{"formula": "YScNb2Ge2", "sg": "P4mm", "xc": "DFT-PBEsol", "volume per atom [Å³ per atom]": 20}
{"formula": "barium metaniobate", "sg": "C2/m", "xc": "DFT-PBEsol", "remark": "doubtful", "hole conductivity effective mass (directional harmonic mean) [m_0]": 1.318}